crystal  symmetry  system  theory  remark  result
OH-terminated amorphous SiO2 (4.1 OH/nm²)  -  reaction O-Si(OMe)3* + H2O → O-Si(OH)(OMe)2* + MeOH (co-reactant's ligand exchange; following O-H* + Si(OMe)4 → O-Si(OMe)3* + MeOH; the grafted Si is bonded to one O of the surface), surface supercell of 1.45 nm²  transition-state theory on HSE06-D3(BJ)//r2SCAN+rVV10  r2SCAN+rVV10 missed its lab check on barriers; a higher saddle may lie on the way; one patch of a glass that a learned potential made  log10 of the rate coefficient in s⁻¹ for crossing the barrier out of the adsorbed state at 300 °C 2.1; log10 of the rate coefficient in s⁻¹ for crossing the barrier out of the adsorbed state at 400 °C 3.3
the transition state of the gas-phase ligand exchange Rh(C2H4)2(acac) + GeH4 → RhH(C2H4)2 + GeH3OC(CH3)(CHC(CH3)(O))  -  singlet path, step 1 of 2; acac: acetylacetonate  ωB97X-D3(BJ)  -  magnitude of ν_imag 107 cm⁻¹; Rh–Ge distance for the extra bond between the two reactants 2.63 Å; bond order (Mayer) of the additional Rh···Ge bonding interaction between the reactants 0.47; q_Hirshfeld (first reactant fragment) 0.04 e
monoclinic ZrO2  P21/c  Al on Zr's site next to N on O's site, charge +3, at a 3-fold site of O, C1 symmetry, local vibrational mode: the highest of 2, mainly a stretch of O-N  RPBE at r2SCAN's lattice  its lab check passed, but had no case like this  vibrational wavenumber in the harmonic approximation using a cell with 72 sites and a single k point 1217 cm⁻¹
Pt(111)/wz-Al0.67Sc0.33N(0001)/Pt(111) heterostructure under short-circuit conditions  -  thickness 8 cation planes, zigzag-ordered alloy, fcc Pt electrode strained to the film, abrupt single-domain model, top-interface electrode layer adjacent to the film made entirely of Ti, polarization oriented toward the top interface  r2SCAN+rVV10  not checked against measurements; an electrode reconstructed  electric field across the film thickness (negative when opposing the polarisation) -5.0 MV/cm
clean (11-20) face of GaN  -  neutral Sb atom on N's site, surface supercell of 1.14 nm²  ωB97M-V//r2SCAN+rVV10  r2SCAN+rVV10 missed its lab check; includes a rearrangement of the surface  E_seg from atomic layer 5 to atomic layer 2 (negative if favourable) -1.14 eV; segregation energy from the fifth to the third atomic layer (negative if favorable) -0.47 eV
one NH3 molecule on free-standing monolayer 1H-MoS2 with a hole of one ring (three Mo and three S columns)  -  chemisorbed  r2SCAN+rVV10  one such state, which may not be the lowest  displacement of the most displaced sheet atom 0.16 Å; total magnetization 0.00 μ_B; largest counter-aligned local moment, magnitude within its PAW sphere 0.48 μ_B; largest per-atom magnetic moment, absolute size within its PAW sphere 0.48 μ_B
MoSi2  -  step running along the [3-31] direction on the (110) facet, C11b, no reconstruction, single-height step  r2SCAN+rVV10 on rescaled PBEsol geometries  this method missed its lab check; not converged with the slab's thickness or the k-mesh  step energy per unit length normalized to that of the step along [1-10] 2.24
alpha-Al2O3  R-3c  (Zn(Al) + H(i)) complex, charge -1, spin 1/2, about C3 symmetry, nucleus: Zn with 1 H at 1.77 Å and 6 O at 1.99 to 2.15 Å, part of the defect, 1.77 Å from the atom with the most spin  HSE06  this charge is never the stable one  zinc-67 nuclear quadrupole coupling constant (NQCC) 3.07 MHz; asymmetry parameter η 0.00; ∫(ρ↑ − ρ↓) dV over the atom's Voronoi cell 0.027 electrons; s-orbital spin population in the atom's PAW sphere -0.002 electrons; atomic p spin population ρ_p (PAW sphere) 0.011 electrons; integrated d spin density inside the atomic PAW sphere 0.029 electrons
gaseous CF3CHFCHF2  -  name: 1,1,1,2,3,3-hexafluoropropane  binary-encounter-Bethe (BEB) theory on G0W0 levels//ωB97X-D3(BJ)  not checked against measurements  σ_ion (total, electron impact, 15 eV) 0.0881 Å²; σ_ion (total, electron impact, 20 eV) 1.29 Å²; σ_ion (total, electron impact, 30 eV) 4.90 Å²; σ_ion (total, electron impact, 50 eV) 9.18 Å²; σ_ion (total, electron impact, 70 eV) 11.1 Å²; σ_ion (total, electron impact, 100 eV) 12.0 Å²
Al,Ta co-doped antipolar orthorhombic Pbca Hf0.5Zr0.5O2 with 6.25% Al and 6.25% Ta on the cation sites  -  Hf14Zr14Al2Ta2O64 SQS supercell, one configuration, matched to the polar phase's (001) plane at +2% biaxial strain, own lowest-energy orientation  LDA  not checked against measurements  calculated energy band gap (counting any defect levels) 3.53 eV
gas-phase dissociation Fe(chd)(CO)3⁺ → Fe(chd)(CO)2⁺ + CO  -  chd: 1,3-cyclohexadiene  ωB97M-V//ωB97X-D3(BJ)  not checked against measurements; far from the other functionals; the double hybrid and the other functionals disagree  ΔE of dissociation at 0 K 0.75 eV
amorphous Ga-Zn oxide (Ga:Zn = 1:5)  -  O atom (bonded to 4 Zn; 2.71 Å from the defect) at an O vacancy (charge 0; the missing O was bonded to 1 Ga and 3 Zn; nearest metals Ga at 1.6 Å, Zn at 1.7 Å, Zn at 2.6 Å, Zn at 2.8 Å and Ga at 3.2 Å)  r2SCAN  such values missed their lab check; a learned potential made the glass; the sign means little, as η is near 1  ¹⁷O quadrupolar coupling constant C_Q 3.00 MHz; electric field gradient asymmetry parameter 0.94
rutile (TiO2)  -  point defect V(Ti), μ_tot(q = -2) = 0 μB, μ_tot(q = -3) = 1 μB, q = -3 in a metastable atomic configuration  HSE06  one charge is never the lowest (negative U); an unsure charge correction; depends on the cell's size; such energies were too low in their lab check  Franck-Condon photoionization energy for electron release from charge -3 1.27 eV
cassiterite (SnO2)  -  point defect P(O), defect charge +3, off-center P resembling an interstitial next to a vacancy, scattering by free carriers excluded, 1e20 defects per cm³  HSE06 (partly with r2SCAN force constants) + T-matrix and Boltzmann transport  the same calculation in r2SCAN missed its lab check on dopants that give free carriers; the defect's scattering is probably a little low  average inverse phonon lifetime due to defects at 1.5 THz 22 ns⁻¹; average inverse phonon lifetime due to defects at 2 THz 150 ns⁻¹; average inverse phonon lifetime due to defects at 3 THz 200 ns⁻¹; average inverse phonon lifetime due to defects at 4 THz 170 ns⁻¹; average inverse phonon lifetime due to defects at 6 THz 190 ns⁻¹; average inverse phonon lifetime due to defects at 8 THz 170 ns⁻¹
amorphous indium gallium zinc oxide with an atomic ratio of In:Ga:Zn = 1:3:2  -  Zn atom (bonded to 5 O; to 4 O without the defect; 2.55 Å from the defect) at interstitial H (charge -1; as a hydroxyl; nearest metals Ga at 2.5 Å, Zn at 2.5 Å, Zn at 2.6 Å, Ga at 2.7 Å and In at 2.9 Å)  r2SCAN  not checked against measurements; a learned potential made the glass; metals trap two of the electrons, and in HSE06 such forms are almost never as stable as charge +1; includes a lasting rearrangement of the glass; without the cell's charged background, about 0.2 eV higher per unit of positive charge; with the core hole its sign may differ  Zn 1s BE shift (initial state only) vs. mean Zn BE of the defect-free film -0.47 eV; Zn 1s binding energy shift in the initial-state approximation, relative to the same atom without the defect -0.73 eV
AlN(10-10), with one F on each top Al and one H on each top N  -  Cl atom (bonded to Al of the surface; accepting an H bond from N) of reacted SiH2Cl2 (split into ClFH2Si (with F from the slab, with no bond to the surface) and Cl (on Al)), adsorbed at an areal density of 1.08/nm²  PBEsol ΔSCF on r2SCAN+rVV10 geometries  not checked against measurements; other products may be lower  Cl 2p3/2 binding energy shift relative to Cl bonded to Si in gas-phase SiH2Cl2 -1.26 eV